Simulation summary

Q: What does DFT-r2SCAN give for Ca<sub>Ga</sub> in luzonite Ga<sub>0.75</sub>Al<sub>0.25</sub>As (an ordered alloy)?
A: The nearest-neighbor Ca-As distance (charge state 0) is 2.76 Å, the Δr(Ca) from the lattice site, q = 0 is 0.43 Å, the nearest-neighbor Ca-As distance (charge state -1) is 2.74 Å and the Δr(Ca) from the lattice site, q = -1 is 0.05 Å.